Computed values

Q: What does DFT-LDA give for SnPbAuI7 (P1) (remark: doubtful)?
A: The conduction-band effective mass is 0.62 m_0.

Task: estimate the r2SCAN+D3(BJ) result for Nb4S3Se5 (P3m1) (-2.4% uniaxial deformation along [1-100]).
Answer: lowest ω_opt(Γ) (< 0 if imaginary) 11.38 cm-1

Task: estimate the DFT (PBEsol) result for SiGe (P-3m1).
Answer: volume 21.3 Å^3/atom

Task: estimate the DFT (PBEsol) result for LaCu2BiO2Se2 (P4mm).
Answer: lowest ω_opt(Γ) (< 0 if imaginary) 52.51 cm-1

Task: estimate the DFT (PBEsol) result for Sc3Se2S2 (C2/m) ((001) plane strained biaxially by +1%).
Answer: volume 20.7 Å^3/atom

Task: estimate the r2SCAN meta-GGA result for Ga2Al3N3P2 (R3m).
Answer: lowest ω_opt(Γ) (< 0 if imaginary) 71.27 cm-1

Task: estimate the PET-OMat-S (machine-learned potential) result for MgLi2SbS4 (I-42m).
Answer: C44 12.46 GPa, VRH Poisson's ratio 0.385, polycrystalline longitudinal sound velocity 4.339 km/s, transverse acoustic velocity vT in polycrystalline form 1.877 km/s and Debye temperature derived from elastic moduli 220.8 K

Q: What does DFT (PBEsol) give for Cd2HgZn3S6 (P3m1) ((10-10) plane strained biaxially by -2%)?
A: The elastic strain energy is 5.806 meV per atom and the average of the two in-plane principal stresses (tension taken as positive) is -2.111 GPa.

Q: What does r2SCAN-L give for Ag3Bi (Pmmn)?
A: The density of states within about 0.2 eV of the Fermi energy is 0.346 states/eV per atom.

Task: estimate the r2SCAN-L result for Zn3Al (C2/m) (+2% biaxial strain in the (010) plane).
Answer: volume 15.2 Å^3/atom

Q: What does DFT (PBEsol) give for La6Tl4AlGa (C2/m) (remark: doubtful: it relaxed to a cell whose proportions differ from the given one's by over 8%)?
A: The compression modulus is 55 GPa.

Task: estimate the PBEsol+DMFT result for LaRh2Si2N (I4/mmm).
Answer: largest local d moment surviving at long times in the paramagnet 0.040 μB, instantaneous d-shell moment (maximum over sites) 1.158 μB and quasi-particle mass in units of the bare band mass 1.033